formula & case & theory & remark & result \\
\hline
the aqueous cleavage of the Si-O bond of Si(OH)3-OSi(OSiH3)3 (a cluster model of SiO2) by water (helped by H3PO4) & 3 further explicit waters, etchant at 1 mol/L, associative path & ωB97M-V/SMD//B3LYP-D4 & this method missed its lab check & gas-phase electronic contribution to the activation free energy at 25 °C -52.5 kJ/mol; continuum solvation component of the Gibbs free energy barrier at 25 °C 58.1 kJ/mol; ΔZPE term of the free-energy barrier ΔG‡ at 25 °C -2.2 kJ/mol; thermal enthalpy contribution to ΔG‡ at 25 °C -4.0 kJ/mol; -TΔS term in the Gibbs free energy barrier at 25 °C 68.7 kJ/mol \\
amorphous In-Ga-Zn oxide (In:Ga:Zn = 2:3:1) & Ga atom (bonded to 4 O at 1.85 to 1.87 Å), defect-free, quenched sample 4 & LAK on r2SCAN geometries & such values missed their lab check; a learned potential made the glass; the sign means little, as η is near 1 & ⁷¹Ga NMR quadrupolar coupling parameter C_Q 12.0 MHz \\